Computed values

Crystal & Symmetry & Case & Functional & Fraction of the ballistic conductance carried by surface states (more than 75% of their weight within 5 Å of the surface) [%] \\
\hline
Ir & Fm-3m & free-standing 5.12 nm thick (111) film, 23 atomic layers, 300 K, current along [10-1], by projection on atomic spheres & r2SCAN meta-GGA & 0.0 \\